Simulation summary

HSE06-D3(BJ)//r2SCAN+rVV10 predicts that the etch step CF4(g) → CF3 (near the surface, with no covalent bond to it) + F (on 1 Ga) (CF4 breaking its C-F bond) on bare GaP(110) (1.25 nm² cell) (remark: not checked against measurements) has an E$_{ads}$ of the reactant prior to reaction (more negative = stronger binding) of -0.18 eV and a relative energy of the most energetically favourable product found for the same dissociation (separated reactants taken as zero, bonding possibly unlike that in the equation) of -0.51 eV. r2SCAN+rVV10 gives a Ru atom (bonded to 6 C, and to 4 Mo of the surface) of intact adsorbed RuCp2 on bare Mo(110) slab (θ = 0.89 nm⁻²) (remark: partly dissociated, with a bond stretched by over 18%) a minimum Ru–C bond length of 2.23 Å, a longest Ru–C bond length of 2.34 Å, a shortest Ru–Mo bond length to the surface of 2.51 Å, a longest adsorbate–surface Ru–Mo bond of 3.00 Å and a perpendicular height above the outermost heavy atom of the adsorbate-free substrate of 2.0 Å. r2SCAN+rVV10 predicts that a surface F atom (bonded to Si of the adsorbate; 0.1 Å above the adsorbate-free surface's top heavy atom) beside reacted Si2H6 (split into H4Si (with no bond to the surface) and FH2Si (with F from the slab, on Si)) on Si(100)-(2×1), with one F on each dimer atom (coverage 0.85 per nm²) (remark: other products may be lower) has a substrate–adsorbate bond distance d(F–Si) of 1.61 Å. r2SCAN molecular dynamics predicts that the recoil ejection of Br from the surface of initially bare amorphous InGaZnO$_4$, then with 1.7 HBr per nm² added (4.917 eV primary knock-on atom Br, 0.52 Å deeper than the outermost atom, 1 Br–Ga bond to the slab, directed along the normal toward vacuum, 1.16 nm² cell, 0 K, one simulation) (remark: a learned potential made the glass) has an elevation of Br relative to its starting height at an elapsed time of 16.3 fs of 0.54 Å, an elevation of Br relative to its starting height at an elapsed time of 32.8 fs of 1.03 Å, an elevation of Br relative to its starting height at an elapsed time of 52.3 fs of 1.52 Å, an elevation of Br relative to its starting height at an elapsed time of 76.3 fs of 2.03 Å, an elevation of Br relative to its starting height at an elapsed time of 104.8 fs of 2.52 Å and an elevation of Br relative to its starting height at an elapsed time of 139.3 fs of 3.02 Å. r2SCAN+rVV10 gives an intact Hf–O bond close to the HfO$_2$/Si(001) interface (1.7 Å into the amorphous HfO2 from interface 1, the upper (001) face of Si against HfO2, total charge 0, reaction: Hf-O + NH3 → Hf-NH2 + H-O) (remark: one path at one site in one model; the bonds that change differ from those named; not checked against measurements) an initial-state energy on the reaction path, measured from the bare neutral site and isolated NH$_3$ of 0.70 eV, an E$_{TS}$ relative to neutral site + NH$_3$(g) of 2.19 eV and an E$_{FS}$ − E(site⁰) − E(NH$_3$, gas) of 1.70 eV. HISS gives an As vacancy near the interface of Al2O3 on As-terminated GaAs(001) (0.7 Å into the GaAs from interface 1, the upper As-terminated (001) face of GaAs against Al2O3, at a site bonded to 2 Al + 2 Ga) (remark: one site in one model; one charge is only metastable; includes a wider rearrangement of the stack; the defect moves or rebonds away from this site; the carrier is trapped on other atoms nearby; the same calculation in HSE06 missed its lab check) a -1/-2 CTL relative to the GaAs VBM of 1.83 eV. RPBE//rev-vdW-DF2 gives IrH(PF$_3$)$_4$ adsorbed on Ir(111) with an N precoverage of 3.7 nm⁻² (slab cell with a surface area of 1.61 nm²) (remark: the same calculation in rev-vdW-DF2 missed its lab check on clean surfaces; an adsorbed state may be short-lived) an adsorption energy, with more negative values meaning stronger binding of 0.54 eV and a weakening of adsorption relative to the clean surface (positive if weaker) of 0.08 eV. r²SCAN predicts that Ar at a vacancy trap on the Ti sublattice of TiAlN$_2$ [I4$_1$/amd] (Ar surrounded by 6 N, 7 Ti and 5 Al, one Al atom leaving its own site for an Ti site) (remark: rough, from a coarse k-mesh) has a defect relaxation volume of 11.1 Å3. harmonic transition-state theory on r2SCAN+rVV10//rev-vdW-DF2 gives the elementary step SiH$_3$CH$_3$* → SiH$_2$CH$_3$* + H* on tetragonal MoSi$_2$(112) (Si termination) with PF$_3$ pre-adsorbed at 4.0 per nm² (slab cell with a surface area of 1.24 nm²) (remark: the same calculation in rev-vdW-DF2 missed its lab check on clean surfaces' barriers; the layer has a lower arrangement that the search missed; the surface itself rearranges; counts from the reactant's rearranged layer; the top may be too high, as its layer is in a higher form than the reactant's; the search may have missed a lower arrangement of the layer; only an estimate, as no saddle converged) a log10 of the unblocked reaction probability per gas-surface encounter at 300 °C (no blocking by the layer) of -6.1. HSE06 predicts that a Ca substitutional on Zr (Ca$_\text{Zr}$) in monoclinic ZrO$_2$ (charge -1, spin 1/2, about C1 symmetry, nucleus: O with 3 Zr at 2.05 to 2.22 Å, 2.68 Å from the atom with the most spin) (remark: this charge is never the stable one) has a ¹⁷O A-tensor eigenvalue of smallest magnitude of -1.80 MHz, a ¹⁷O HFC principal value A$_{ii}$ (second largest in magnitude) of -2.25 MHz, a ¹⁷O principal hyperfine coupling constant (largest in magnitude) of -31.6 MHz and a core-polarization contribution to the ¹⁷O isotropic hyperfine coupling constant of 8.28 MHz. r²SCAN gives an O atom (bonded to 2 In and 2 Ga; 2.73 Å from the defect) at interstitial H (charge -1; as H on metal; nearest metals Ga at 1.5 Å, Ga at 2.4 Å, Ga at 2.8 Å, Ga at 3.1 Å and Ga at 3.3 Å) in non-crystalline In–Ga–Zn oxide with [In]:[Ga]:[Zn] = 2:3:1 (remark: not checked against measurements; a learned potential made the glass; usually not the lowest form at this charge; includes a lasting rearrangement of the glass; without the cell's charged background, about 0.2 eV higher per unit of positive charge; with the core hole its sign may differ) an initial-state ΔBE(O 1s) vs. the O mean in the defect-free film of 0.31 eV and an initial-state chemical shift of the O 1s XPS binding energy from the same atom's defect-free value of -0.37 eV. HISS predicts that a Ti substitutional on Si paired with a vacancy on the Si sublattice (Ti$_\text{Si}$–V$_\text{Si}$) in 4H-SiC [P6$_3$mc] (first defect on the hexagonal (h) and second on the cubic (k) Si site, net magnetic moment 2 μB when the charge is -2 and 1 μB when it is -3) (remark: such values missed their lab check) has a vertical optical emission energy, conduction band to defect, charge -2 before capture of 0.21 eV, an optical ionization energy (vertical) for electron detrapping from charge -3 of 1.16 eV, a vertical optical emission energy, defect to valence band, charge -3 before capture of 2.53 eV and a vertical valence-band-to-defect transition energy, initial charge -2 of 3.47 eV.